With hybrid DFT (HSE06), we obtain for a substitutional N impurity at the O site paired with a substitutional Hf impurity at the Zr site in monoclinic zirconia (#14) (charge +2, spin 1/2, on the O site with 3 Zr at a mean 2.09 Å, about C1 symmetry, nucleus: Zr with 7 O at 2.07 to 2.31 Å, 3.15 Å from the atom with the most spin) a quadrupole coupling eQVzz/h of ⁹¹Zr of -44.7 MHz, a field-gradient asymmetry η of 0.07, a net spin on the atom (in its Voronoi cell) of 0.006 electrons, a net s spin on the atom (in its PAW sphere) of 0.002 electrons, a net p spin on the atom (in its PAW sphere) of 0.001 electrons and a net d spin on the atom (in its PAW sphere) of 0.004 electrons.
With PBEsol on HSE06 geometries, we obtain for a substitutional Ta impurity at the Hf site paired with a substitutional La impurity at the Hf site in ordered Hf₀.₅Zr₀.₅O₂ (#7) (polar orthorhombic phase, Hf and Zr in alternate (001) planes, charge -1, spin 1/2, about C1 symmetry, nucleus: Zr with 7 O at 2.04 to 2.26 Å, 3.45 Å from the atom with the most spin) (remark: not checked against measurements; the sign means little, as η is near 1) a quadrupole coupling eQVzz/h of ⁹¹Zr of 18.8 MHz.